Computed values

According to HSE06 on r²SCAN geometries, an O atom (of a hydroxyl; neighbours Ga at 1.89 Å (which has 4 O), In at 2.16 Å (6 O); H at 1.010 Å; 1.01 Å from the defect) at interstitial H (charge -1; as a hydroxyl; nearest metals Ga at 2.3 Å, Zn at 2.6 Å, In at 2.8 Å, In at 2.8 Å and Zn at 2.9 Å) in reduced-density amorphous InGaZnO4 (ρ = 5.53 g cm⁻³) (remark: such values missed their lab check; a learned potential made the glass; it may ionize in a larger cell; metals trap two of the electrons, and in HSE06 such forms are almost never as stable as charge +1; includes a lasting rearrangement of the glass) has a ¹⁷O quadrupolar coupling constant C_Q of 6.26 MHz and an asymmetry parameter of the nuclear quadrupole interaction of 0.35.